Q: What does r2SCAN + transition-state theory with r2SCAN vibrations give for the Sc adatom on ScSi(001) (CrB prototype, Sc/Si termination) (ideal bulk termination) (remark: this method missed its lab check on pure metals' adatoms; may include the magnetism of the slab's underside; uses lower magnetic states in which it wasn't relaxed)?
A: The log10 D_defect (cm²/s) at 300 °C, ∥ [100] is -13.0, the log₁₀ δD (surface mass transport, cm³/s, 100 °C, along [100], stoichiometric) is -47.7, the log₁₀ δD (surface mass transport, cm³/s, 300 °C, along [100], stoichiometric) is -34.3 and the log₁₀ δD (surface mass transport, cm³/s, 400 °C, along [100], stoichiometric) is -30.6.

Q: What does ωB97M-V/SMD//B3LYP-D4 with no outer waters give for the aqueous conversion of [Co(C2H3N3)(OH)(H2O)4]²⁺ (octahedral, singlet, ligand bound by 1 ring N, protonated at ring N) to [Co(C2H3N3)(OH)(H2O)4]²⁺ (octahedral, quintet, ligand bound by 1 ring N, protonated at ring N) (ligand, in any protonation state: 1,2,4-triazole) (remark: not checked against measurements)?
A: The standard free energy change ΔG° at 25 °C is 26.1 kJ/mol.